[PBEsol on r2SCAN+rVV10 geometries] slab model of the orthorhombic Pca21 Hf0.5Zr0.5O2 (001) surface (free-standing, 6 cation layers), polar axis c, Hf and Zr in alternate planes, with 2 H2O taken up on each face and 1 × (H⁺ taken off on the positive face and H⁺ added on the negative face) per 26 Å² cell (remark: not checked against measurements; sensitive to the arrangement of H): vacuum level (VL) offset of the +P face with respect to the −P face = 0.48 eV
[r2SCAN+rVV10] slab model of the orthorhombic Pca21 ZrO2 (001) surface (free-standing, 6 cation layers), polar axis c, with 1 × (F⁻ added on the positive face and H⁺ added on the negative face) per 27 Å² cell (remark: not checked against measurements; sensitive to the arrangement of H): vacuum level (VL) offset of the +P face with respect to the −P face = -0.24 eV
[PBEsol on r2SCAN+rVV10 geometries] slab model of the orthorhombic Pca21 HfO2 (001) surface (free-standing, 6 cation layers), polar axis c, 1×2 cell, with 1 × (OH⁻ added on the positive face and H⁺ added on the negative face) per 52 Å² cell (remark: not checked against measurements; sensitive to the arrangement of H): vacuum level (VL) offset of the +P face with respect to the −P face = 0.73 eV